Simulation summary

(101) surface of α-cristobalite SiO2 with 4.9 Q³ silanols/nm², band of the bend of OH bonded to Si (mixed with the Si-O stretch of OH bonded to Si; the higher in wavenumber of 2 such; one mode per cell) at the reacting site before the step O-HfCl3* + tBuOH → O-HfCl2(OtBu)* + HCl (earlier: HfCl4 binds at O-H and loses Cl as HCl), in-plane cell area of 1.6 nm² by r2SCAN+rVV10 (remark: such values missed their lab check in r2SCAN+rVV10) → harmonic frequency 911 cm^-1